## Ti₂Ni₂AlBi (I4̄2d, #122)
PBEsol results
formation energy: -0.44 eV/atom

## Ti2Mo2N3 (I4/mmm)
SevenNet-l3i5 (machine-learned potential) results
formation energy: -1.04 eV/atom

## CuTiGe (Pnma, #62)
HSE06 results
remark: doubtful: it includes the strain energy of another functional's geometry
formation energy: -0.46 eV/atom

## CaPtPdGa₂ (P4/nmm, #129)
PBEsol results
formation energy: -0.83 eV/atom

## CuBS₂ (P2₁, #4)
PET-OMat-S (machine-learned potential) results
formation energy: -0.29 eV/atom

## Li₂SrSe₂ (P3̄m1, #164)
SG4 results
formation energy: -1.52 eV/atom

## La₄AgAu₃Si₄ (Imm2, #44)
PBEsol results
formation energy: -0.80 eV/atom

## Li₂CO₃ (P6₃/mmc, #194)
PBEsol results
formation energy: -1.81 eV/atom
measured: Li2CO3 (C2/c): formation enthalpy = -1215.9 kJ/mol (298 K)